compound & space group & system & functional & remark & result \\
\hline
near-interfacial V_O in an amorphous ZrO2/SiO2 bilayer, both layers amorphous & - & at a depth of 1.3 Å in amorphous ZrO2 from interface 2, 3-fold coordinated by Zr & TASK & one site in one model; shallow levels aren't counted; the defect moves or rebonds away from this site; a nearby site is lower; a lower state of another sort isn't counted; a lower structure may be missing & lowest-formation-energy charge state with the Fermi level at the valence band edge of amorphous ZrO2 2 e; stable charge q with the Fermi energy at the amorphous ZrO2 conduction-band edge 0.00 e \\
In-Ga-Zn oxide (amorphous, 2:3:1 metal atomic ratio) & - & O atom (neighbours Ga at 1.87 Å (which has 4 O), Ga at 1.88 Å (4 O), Ga at 1.92 Å (4 O); 2.9 Å from the defect) at an O vacancy (charge 0; the missing O was bonded to 1 In and 2 Ga; nearest metals Ga at 1.6 Å, In at 1.7 Å, Ga at 2.8 Å, Ga at 3.2 Å and Ga at 3.6 Å) & LAK with a full core hole on r2SCAN geometries & such values missed their lab check; a learned potential made the glass; includes a lasting rearrangement of the glass & shift in the O K-edge absorption threshold with respect to the same atom without the defect 0.54 eV; O K-edge absorption centroid shift relative to the same atom without the defect 0.16 eV \\
Ru & P63/mmc & Al-F pair (Al on Ru's site and F off-centre on a vacant Ru site), 96-site supercell, 3.60 Å apart, on lattice sites 4.27 Å apart, sharing 3 host neighbours, F beside 3 Ru & PBEsol on rescaled r2SCAN geometries & the same calculation in r2SCAN missed its lab check on indium's pairs in Cu and Ag; may include binding to the vacancy beside F; the interaction reaches far, so further shells and periodic images may matter & E_bind (> 0 attractive, < 0 repulsive) -0.093 eV \\
alpha-alumina & No. 167 & Y_Al–O_i complex, C1 geometry, q = +1 & RPBE at r2SCAN's lattice & - & length of the defect's O-O bond 1.376 Å \\